Calculated properties

Crystal & Symmetry & Method & Polycrystalline transverse sound velocity [km/s] & Debye temperature derived from elastic moduli [K] \\
\hline
Sr$_{3}$In$_{3}$SnGe$_{2}$H$_{3}$ & R3 & r2SCAN & 2.438 & 282.5 \\
Ta2Nb2Cr3 & P3m1 & PET-OMat-S (machine-learned potential) & 2.765 & 369.6 \\
ordered Zn$_{2}$Si$_{2}$Bi$_{3}$Sb$_{0.5}$P$_{0.5}$ & P1 & PET-OMat-S+D3(BJ) (machine-learned potential) & 1.875 & 204.5 \\
In$_{3}$BP$_{4}$ & Pmm2 & PBEsol & 2.896 & 347.0 \\